Simulation summary

compound, space group, system, measured, theory, result
neodymium titanium oxide (Nd2Ti3O9), "P-3c1, No. 165", -, -, DFT (r2SCAN), ρ 5.60 g/cc
IrTe6I3, "R-3c, No. 167", -, -, r2SCAN+D4, ρ 6.35 g/cc; energy above the convex hull of competing phases -21 meV atom⁻¹
potassium beryllium fluoride (KBe2F5), "P321, No. 150", -, -, r2SCAN+rVV10, ρ 2.53 g/cc; energy above the convex hull of competing phases 5 meV atom⁻¹; crystal binding energy relative to isolated atoms 5.09 eV/atom
cesium gallium iodide (CsGaI4), "I-42m, No. 121", -, -, r2SCAN+rVV10, ρ 3.94 g/cc; energy above the convex hull of competing phases 35 meV atom⁻¹; crystal binding energy relative to isolated atoms 2.61 eV/atom
MgAg7, R-3m, -, -, DFT (r2SCAN), ρ 9.22 g/cc; energy above the convex hull of competing phases 51 meV atom⁻¹; crystal binding energy relative to isolated atoms 2.74 eV/atom; DOS at E_F 0.27 per eV per atom
SrNaSbF6, "P3, No. 143", -, -, DFT (r2SCAN), ρ 4.60 g/cc; energy above the convex hull of competing phases 26 meV atom⁻¹; crystal binding energy relative to isolated atoms 4.37 eV/atom
TiSi2, I4/mmm, -, "TiSi2 (C54, Fddd): density = 4.04 g/cm³", rev-vdW-DF2, ρ 4.04 g/cc; DOS at E_F 0.887 per eV per atom
LiGa2 intermetallic, "Imma, No. 74", -, -, DFT (r2SCAN), ρ 4.73 g/cc; crystal binding energy relative to isolated atoms 2.69 eV/atom; DOS at E_F 0.214 per eV per atom
Ag2GeS3, "Cmc21, No. 36", -, "density = 4.828 g/cm³ (orthorhombic, calculated from lattice parameters, X-ray)", r2SCAN+rVV10, ρ 4.85 g/cc; energy above the convex hull of competing phases 7 meV atom⁻¹; crystal binding energy relative to isolated atoms 3.55 eV/atom
Zn4B6O13, I-43m, -, -, r2SCAN+rVV10, ρ 4.30 g/cc; energy above the convex hull of competing phases -50 meV atom⁻¹; crystal binding energy relative to isolated atoms 5.90 eV/atom
LiBF4, "I-4, No. 82", -, LiBF4 (orthorhombic): density = 1.967 g/cm³, DFT (r2SCAN), ρ 1.77 g/cc; energy above the convex hull of competing phases 8 meV atom⁻¹; crystal binding energy relative to isolated atoms 5.04 eV/atom
Ge2SiH, "P-3, No. 147", -, -, r2SCAN+rVV10, ρ 4.00 g/cc; crystal binding energy relative to isolated atoms 3.79 eV/atom
scandium tantalum carbide (Sc3TaC2), "R-3m, No. 166", -, -, DFT (r2SCAN), ρ 5.81 g/cc; energy above the convex hull of competing phases -7 meV atom⁻¹; crystal binding energy relative to isolated atoms 6.49 eV/atom; DOS at E_F 0.51 per eV per atom
MgLiSBr, "P4/nmm, No. 129", -, -, DFT (r2SCAN), ρ 3.12 g/cc; energy above the convex hull of competing phases 32 meV atom⁻¹
Y3NiGa5, P-62m, -, -, DFT (r2SCAN), ρ 6.51 g/cc; energy above the convex hull of competing phases 13 meV atom⁻¹; crystal binding energy relative to isolated atoms 4.20 eV/atom; DOS at E_F 0.25 per eV per atom
scandium osmium carbide (Sc3OsC4), "Immm, No. 71", -, -, DFT (PBEsol), ρ 6.87 g/cc; DOS at E_F 0.32 per eV per atom
TlClO3, "R3m, No. 160", no spin, "TlClO3 (trigonal, R3m): density = 5.5 g/cm³", r2SCAN+rVV10, ρ 5.86 g/cc; crystal binding energy relative to isolated atoms 2.84 eV/atom
WOCl3, "Imm2, No. 44", -, -, r2SCAN+rVV10, ρ 4.54 g/cc; energy above the convex hull of competing phases 6 meV atom⁻¹; crystal binding energy relative to isolated atoms 4.51 eV/atom
YRh2Zn3, Pma2, -, -, DFT (r2SCAN), ρ 8.23 g/cc; energy above the convex hull of competing phases 19 meV atom⁻¹; crystal binding energy relative to isolated atoms 3.81 eV/atom; DOS at E_F 0.43 per eV per atom
MgZrIr2 intermetallic, "Fm-3m, No. 225", -, -, DFT-LDA, ρ 13.25 g/cc; DOS at E_F 0.11 per eV per atom
RbSbCl6, "C2/c, No. 15", -, -, DFT (r2SCAN), ρ 3.00 g/cc; energy above the convex hull of competing phases -83 meV atom⁻¹; crystal binding energy relative to isolated atoms 2.67 eV/atom
calcium cobalt platinum silicide (CaCoPt2Si2), "Cmmm, No. 65", -, -, DFT (r2SCAN), ρ 9.71 g/cc; energy above the convex hull of competing phases 53 meV atom⁻¹; crystal binding energy relative to isolated atoms 5.41 eV/atom; DOS at E_F 0.35 per eV per atom
cesium mercury scandium iodide (CsHgScI6), "F-43m, No. 216", -, -, r2SCAN+rVV10, ρ 4.70 g/cc; energy above the convex hull of competing phases 174 meV atom⁻¹; crystal binding energy relative to isolated atoms 2.60 eV/atom
HfNi4Sn intermetallic, "F-43m, No. 216", -, -, DFT (r2SCAN), ρ 11.04 g/cc; energy above the convex hull of competing phases 56 meV atom⁻¹; crystal binding energy relative to isolated atoms 5.06 eV/atom; DOS at E_F 0.67 per eV per atom
Sr2Mg3In intermetallic, "P63/mmc, No. 194", -, -, DFT (r2SCAN), ρ 3.37 g/cc; energy above the convex hull of competing phases -2 meV atom⁻¹; crystal binding energy relative to isolated atoms 2.12 eV/atom; DOS at E_F 0.45 per eV per atom
ordered Zr0.5Ti0.5Os, "P4/mmm, No. 123", -, -, DFT (r2SCAN), ρ 13.41 g/cc; energy above the convex hull of competing phases 48 meV atom⁻¹; crystal binding energy relative to isolated atoms 7.32 eV/atom; DOS at E_F 0.16 per eV per atom
strontium gallium hydride (SrGa2H2), "P-3m1, No. 164", -, -, r2SCAN+rVV10, ρ 4.94 g/cc; energy above the convex hull of competing phases -80 meV atom⁻¹; crystal binding energy relative to isolated atoms 3.07 eV/atom; DOS at E_F 0.03 per eV per atom
NaCl-type RhH, -, -, -, DFT (r2SCAN), ρ 10.63 g/cc; energy above the convex hull of competing phases 68 meV atom⁻¹; crystal binding energy relative to isolated atoms 3.84 eV/atom; DOS at E_F 0.50 per eV per atom
LiNiRhGe, F-43m, -, -, DFT (r2SCAN), ρ 8.42 g/cc; energy above the convex hull of competing phases 20 meV atom⁻¹; crystal binding energy relative to isolated atoms 4.37 eV/atom; DOS at E_F 0.41 per eV per atom
potassium calcium iodide (KCaI3), "R-3c, No. 167", -, KCaI3 (Cmcm): density = 3.81 g/cm³, r2SCAN+rVV10, ρ 3.60 g/cc; energy above the convex hull of competing phases 49 meV atom⁻¹; crystal binding energy relative to isolated atoms 3.25 eV/atom
sodium scandium sulfide (NaScS2), "R-3m, No. 166", -, -, DFT (r2SCAN), ρ 2.73 g/cc; energy above the convex hull of competing phases -168 meV atom⁻¹; crystal binding energy relative to isolated atoms 4.77 eV/atom
ThB2C, "R-3m, No. 166", -, -, DFT (r2SCAN), ρ 8.89 g/cc; energy above the convex hull of competing phases -6 meV atom⁻¹; crystal binding energy relative to isolated atoms 7.08 eV/atom; DOS at E_F 0.17 per eV per atom